compound & system & theory & remark & result \\
\hline
gaseous W(CO)(PH3) & name: carbonyl(phosphine)tungsten & binary-encounter-Bethe (BEB) theory on G0W0 levels//ωB97X-D3(BJ) & not checked against measurements & total electron-impact ionization cross section at 8 eV 0.840 Å²; total electron-impact ionization cross section at 10 eV 2.50 Å²; total electron-impact ionization cross section at 12 eV 3.94 Å²; total electron-impact ionization cross section at 15 eV 6.22 Å²; total electron-impact ionization cross section at 20 eV 9.86 Å²; total electron-impact ionization cross section at 30 eV 14.2 Å² \\
aqueous cleavage of the Si-H bond of Si-H at a corner of a ten-atom cage cut from silicon and capped with H, as on a (111) face (a cluster model of silicon) by HF with H3O⁺ & 3 more waters included explicitly, 1 mol dm⁻³ etchant with its components already associated, proceeds directly with no adduct & LC-ωPBE-D3(BJ)/SMD//B3LYP-D4 & this method missed its lab check; the change with temperature is unreliable & log10 k (Eyring, per bond, k in s⁻¹, 80 °C, 1 M preassociated etchant) -11.1 \\
gas-phase oxidative addition Ru(C2H5)Cp(CO) + HF → RuH(C2H5)CpF(CO) & - & ωB97X-D3(BJ) & a species has a lower, rearranged form; the path may end in a higher isomer of the product & q(Ru) (Hirshfeld, product) 0.42 e \\
(0001) face of wurtzite-structure ZnO after hydroxylation, carrying 5.6 OH bridges per nm² & O atom (in C9H21O3Ti; bonded to C and Ti, and to Zn of the surface) of the adsorbed product of the step O-H* + Ti(OiPr)4 → O-Ti(OiPr)3* + iPrOH, adsorbed at a surface density of 0.92 × 10¹⁴ per cm² & PBEsol ΔSCF on r2SCAN+rVV10 geometries & its lab check passed, but had no case like this; the slab has an unscreened polarization field; the slab's own field lowers the top's lines by roughly 0.2 eV against the substrate's; the product may have lower forms & O 1s BE (vs. E$_{vac}$ of the adsorbate-free surface, one-point calibration to experiment) 534.20 eV; O 1s BE shift from the substrate signal 0.68 eV \\
clean InP(110) surface after uptake of 24.5 O atoms/nm² & removal of one surface atom as InO(g), in-plane supercell area: 1.47 nm2 & rev-vdW-DF2//r2SCAN+rVV10 & not checked against measurements; a rebuilt layer, which a real surface needn't reach; an upper bound & removal energy at the easiest site found, with any ligands taken from the surface 5.31 eV \\
amorphous 3:1:1 indium-gallium-zinc oxide & In atom (bonded to 5 O; to 6 O without the defect; 2.50 Å from the defect) at an O vacancy (charge +2; the missing O was bonded to 2 In, 1 Ga and 1 Zn; nearest metals Zn at 2.3 Å, In at 2.5 Å, In at 2.7 Å, Ga at 2.9 Å and In at 3.1 Å) & HSE06 on r2SCAN geometries & such values missed their lab check, which had only other elements; a learned potential made the glass & nuclear quadrupole interaction constant C_Q(¹¹⁵In) 281 MHz \\
adsorbate-free Ir (111) facet & C atom (bonded to H, 2 C and Co; C-C 1.40 to 1.44 Å, C-Co 2.15 Å; one of 4 alike) of intact adsorbed CoCp2, adsorbed at a surface density of 0.98 × 10¹⁴ per cm² & PBEsol ΔSCF on r2SCAN+rVV10 geometries & its lab check passed, but had no case like this; partly dissociated, with a bond stretched by over 18%; may be in another magnetic state & C 1s binding energy (referenced to the Fermi level, calibrated to one measured line) 284.20 eV \\
hydroxyl-covered hexagonal La$_2$O$_3$(0001) bearing 10.0 OH groups per square nanometer & Cl atom (in Cl3Ti; bonded to Ti, and to La of the surface; accepting 2 H bonds from O; one of 2 alike) of the adsorbed product of the step O-H* + TiCl4 → O-TiCl3* + HCl, adsorbed at a surface density of 0.83 × 10¹⁴ per cm² & PBEsol ΔSCF on r2SCAN+rVV10 geometries & its lab check passed, but had no case like this; one of several forms of this termination; the surface is metastable, as it has a lower form; the product may have lower forms; a little less sure, as it converged slowly & Cl 2p3/2 BE (vs. E$_{vac}$ of the adsorbate-free surface, one-point calibration to experiment) 202.03 eV \\